Calculated properties

r2SCAN+rVV10 predicts that the reaction O-Zr(C5H5)(OH)2* + H2O → O-Zr(OH)3* + CpH (co-reactant's ligand exchange; following O-H* + ZrCp(NMe2)3 → O-Zr(C5H5)(NMe2)2* + HNMe2 and then O-Zr(C5H5)(NMe2)2* + H2O → O-Zr(C5H5)(NMe2)(OH)* + HNMe2 and then O-Zr(C5H5)(NMe2)(OH)* + H2O → O-Zr(C5H5)(OH)2* + HNMe2; the grafted Zr is bonded to one O of the surface) on α-cristobalite SiO2(101) with 4.9 single silanols per nm² (1.63 nm² cell) has a highest occupied level of the slab (before the step, relative to vacuum) of -6.55 eV, a lowest unoccupied level of the slab (before the step, relative to vacuum) of -1.64 eV, a change in the cell's outward dipole (at the transition state, from the surface before the step) of -0.26 e Å and a Hirshfeld charge of the reacting Zr atom (at the transition state) of 1.06 e.
r2SCAN+rVV10 predicts that the etch step *SnF2 + HF(g) → *SnF2-F + H (on 1 O) (HF splitting its H-F bond; once the site has reacted with 2 HF) on rutile-structured SnO2 (110) surface without adsorbates (computational cell spanning 1.29 nm² in the surface plane) (remark: sensitive to the slab's thickness) has a highest occupied level of the slab (before the step, relative to vacuum) of -7.86 eV, a lowest unoccupied level of the slab (before the step, relative to vacuum) of -6.43 eV, a highest occupied level of the slab (after the step, with any gaseous product gone, relative to vacuum) of -7.77 eV and a lowest unoccupied level of the slab (after the step, with any gaseous product gone, relative to vacuum) of -6.55 eV.
r2SCAN+rVV10 predicts that the etch step CF4(g) → CF2 (on 1 N) + 2 F (each on 1 Al), with the surface's Al-N formed, and Al-N parted (CF4 breaking its C-F bond) on adsorbate-free AlN(10-10) (computational cell spanning 0.93 nm² in the surface plane) (remark: crowded by its periodic images) has a highest occupied level of the slab (before the step, relative to vacuum) of -5.85 eV, a lowest unoccupied level of the slab (before the step, relative to vacuum) of -2.73 eV and a change in the cell's outward dipole (at the transition state, from the surface before the step) of 0.12 e Å.
r2SCAN+rVV10 gives the etch step Br2(g) → Br (on a further Si) + Br (on a further Si), with the surface's Si-Si parted, and Si-H formed (the first reaction of Br2 near the Ge-Si back bond of (*Si)GeBr3) on (111)-oriented silicon in which every top surface atom carries one H atom (computational cell spanning 1.15 nm² in the surface plane) (remark: its k-points omit Γ, so the gap may be too wide) a highest occupied level of the slab (before the step, relative to vacuum) of -5.66 eV and a lowest unoccupied level of the slab (before the step, relative to vacuum) of -4.23 eV.
r2SCAN+rVV10 predicts that the reaction N-H* + TiBr4 → N-TiBr3* + HBr (first ligand exchange) on β-Si3N4(0001) surface with 6.0 NH2/nm² and 6.0 NH/nm² (calculated in a cell of 1.50 square nanometers) has a highest occupied level of the slab (before the step, relative to vacuum) of -4.24 eV, a lowest unoccupied level of the slab (before the step, relative to vacuum) of -0.54 eV, a highest occupied level of the slab (after the step, with any gaseous product gone, relative to vacuum) of -5.16 eV and a lowest unoccupied level of the slab (after the step, with any gaseous product gone, relative to vacuum) of -3.73 eV.
r2SCAN+rVV10 gives the reaction Si-H* + AlMe3 → Si-AlMe2* + CH4 (ligand exchange on a hydrogen-ended surface) on 4H-SiC(0001), with one H on each top Si atom (0.98 nm² cell) (remark: on the hexagonally stacked one of this polytype's two terraces) a highest occupied level of the slab (after the step, with any gaseous product gone, relative to vacuum) of -5.94 eV, a lowest unoccupied level of the slab (after the step, with any gaseous product gone, relative to vacuum) of -3.11 eV and a change in the cell's outward dipole (after the step, with any gaseous product gone, from the surface before the step) of 0.10 e Å.
r2SCAN+rVV10 predicts that the etch step HCl(g) → Cl (on 1 In) + H (on 1 As) (HCl splitting its H-Cl bond, starting over In and As) on adsorbate-free In0.5Ga0.5As(110) (computational cell spanning 1.46 nm² in the surface plane) (remark: its k-points omit Γ, so the gap may be too wide; the alloy is an ordered stand-in) has a highest occupied level of the slab (before the step, relative to vacuum) of -5.39 eV and a lowest unoccupied level of the slab (before the step, relative to vacuum) of -3.75 eV.
r2SCAN+rVV10 gives the etch step (*Si)GeCl3 + *Ge-Cl → *Si + *Ge + GeCl4(g) (GeCl4 leaving, with a neighbour's Cl; once the site has reacted with 2 Cl2) on (100)-oriented Si0.5Ge0.5 with a 2×1 surface whose dimer atoms each carry one Cl (at the Ge that starts bonded to Cl at 2.18, Cl at 2.18, Cl at 2.19, Cl at 2.78 and Si at 2.53 Å, whose 2.53 Å bond breaks, 1.22 nm² cell) (remark: includes the strain of a crowded layer; its k-points omit Γ, so the gap may be too wide; one random arrangement of the alloy) a highest occupied level of the slab (before the step, relative to vacuum) of -6.57 eV and a lowest unoccupied level of the slab (before the step, relative to vacuum) of -5.03 eV.
r2SCAN+rVV10 gives the etch step (*Ge)SiH2(OH) → *GeH + SiH(OH)(g) (SiH(OH) leaving) on (111)-oriented germanium in which every top surface atom carries one H atom (computational cell spanning 1.25 nm² in the surface plane) (remark: its k-points omit Γ, so the gap may be too wide) a highest occupied level of the slab (before the step, relative to vacuum) of -4.84 eV, a lowest unoccupied level of the slab (before the step, relative to vacuum) of -3.35 eV, a highest occupied level of the slab (after the step, with any gaseous product gone, relative to vacuum) of -4.69 eV and a lowest unoccupied level of the slab (after the step, with any gaseous product gone, relative to vacuum) of -3.21 eV.
r2SCAN+rVV10 gives a neutral Ca atom on Al's site in pristine AlN(11-20) (calculated in a cell of 1.07 square nanometers) (remark: includes a rearrangement of the surface; its k-points omit Γ, so the gap may be too wide) a highest occupied level of the slab (with Ca in the top atomic layer, relative to vacuum) of -4.84 eV, a lowest unoccupied level of the slab (with Ca in the top atomic layer, relative to vacuum) of -4.07 eV, a highest occupied level of the slab (with Ca in the second atomic layer, relative to vacuum) of -5.85 eV and a lowest unoccupied level of the slab (with Ca in the second atomic layer, relative to vacuum) of -4.66 eV.
r2SCAN+rVV10 gives the etch step *GaF + HF(g) → *GaF-F + H (on 1 O), where F is shared with Ga (HF splitting its H-F bond; once the site has reacted with 1 HF) on bare β-Ga2O3(010) (1.37 nm² cell) (remark: the surface is metastable, as it has a lower form) a highest occupied level of the slab (before the step, relative to vacuum) of -6.53 eV and a lowest unoccupied level of the slab (before the step, relative to vacuum) of -4.67 eV.
r2SCAN+rVV10 gives the reaction NH2* + MeOH → OMe* + NH3 (surface group's replacement) on amorphous Si2N2O with 1.7 NH2, 3.4 OH and 3.4 NH per nm² (calculated in a cell of 1.18 square nanometers) (remark: one patch of a glass that a learned potential made) a highest occupied level of the slab (before the step, relative to vacuum) of -5.58 eV and a lowest unoccupied level of the slab (before the step, relative to vacuum) of -1.15 eV.